DFT results

Task: estimate the DFT-HSE06 result for rhombohedral V₂ZrC₂ in R3̄m.
Answer: density of states N(E) averaged over approximately E_F ± 0.2 eV 0.244 states/eV per atom

Q: What does DFT (LDA) give for Ba2TiS2Te2 in I4/mmm (on the lattice of Ba2ZrS2Te2)?
A: The density of states N(E) averaged over approximately E_F ± 0.2 eV is 0.291 states/eV per atom.

Task: estimate the MS-PBEl result for orthorhombic ZnRh₂Sc₂ in Immm.
Answer: density of states N(E) averaged over approximately E_F ± 0.2 eV 0.498 states/eV per atom

Q: What does DFT-HSE06 give for orthorhombic Zn₃Cu₃Mg₂ in Amm2?
A: The density of states N(E) averaged over approximately E_F ± 0.2 eV is 0.209 states/eV per atom.

Q: What does SG4 give for Zr2InS4 in P2/m?
A: The density of states N(E) averaged over approximately E_F ± 0.2 eV is 0.318 states/eV per atom.

Task: estimate the BLYP result for Au5Ge in C2/m (remark: doubtful: it relaxed to a cell whose proportions differ from the given one's by over 8%).
Answer: density of states N(E) averaged over approximately E_F ± 0.2 eV 0.325 states/eV per atom

Task: estimate the WC result for tetragonal Zn₄Cu₂Mg in I4/mmm.
Answer: density of states N(E) averaged over approximately E_F ± 0.2 eV 0.306 states/eV per atom

Q: What does optB88-vdW give for YLaPdCu in F-43m (on the lattice of YScPdCu)?
A: The density of states N(E) averaged over approximately E_F ± 0.2 eV is 0.787 states/eV per atom and the average v_F is 4.093 10⁵ m/s.

Task: estimate the DFT (LDA) result for VRuGa in I4mm.
Answer: density of states N(E) averaged over approximately E_F ± 0.2 eV 0.507 states/eV per atom and average v_F 3.285 10⁵ m/s

Q: What does DFT-HSE06 give for cubic Cu₂Pt in Fm3̄m (same cell size and shape as PtAl₂)?
A: The density of states N(E) averaged over approximately E_F ± 0.2 eV is 0.282 states/eV per atom and the average v_F is 4.115 10⁵ m/s.

Task: estimate the WC result for cubic Cu₄AuHf in F4̄3m.
Answer: density of states N(E) averaged over approximately E_F ± 0.2 eV 0.524 states/eV per atom

Task: estimate the DFT-PBEsol result for MgMoAu2 in P4/mmm (on the lattice of MgMoIr2).
Answer: density of states N(E) averaged over approximately E_F ± 0.2 eV 0.420 states/eV per atom and average v_F 5.771 10⁵ m/s

Q: What does WC give for rhombohedral AuPtLa₂ in R3̄m?
A: The density of states N(E) averaged over approximately E_F ± 0.2 eV is 0.581 states/eV per atom and the average v_F is 5.031 10⁵ m/s.

Q: What does DFT-PBEsol give for tetragonal InZnTiHf in P4mm ((001) biaxial strain, ε = +1.2%)?
A: The density of states N(E) averaged over approximately E_F ± 0.2 eV is 1.000 states/eV per atom, the average v_F is 2.425 10⁵ m/s, the strain energy per atom is 2.462 meV/atom and the mean in-plane normal stress in the tension-positive convention is 1.440 GPa.

Task: estimate the vdW-DF2 result for trigonal RuW₃N₄ in P3m1.
Answer: density of states N(E) averaged over approximately E_F ± 0.2 eV 0.610 states/eV per atom

Q: What does DFT (LDA) give for tetragonal AlZn₂SrGe in I4mm?
A: The density of states N(E) averaged over approximately E_F ± 0.2 eV is 0.213 states/eV per atom.